DFT results

CuAu-type InGaP2 by SevenNet-l3i5 (machine-learned potential) -> volume 24 Å³ per atom
zinc sulfate (ZnSO4) (F-43m), external pressure of 3 GPa by PET-OMat-S (machine-learned potential) -> lowest optical phonon at the zone centre (negative if imaginary) -153.8 cm⁻¹
Sn2S3Se (P3m1), +1% isotropic strain within the (0001) plane by PET-OMat-S+D3(BJ) (machine-learned potential) -> volume 24 Å³ per atom
Zn3Ga2O6 (R3m) by GGA-PBE -> mean electron mass 0.17 electron masses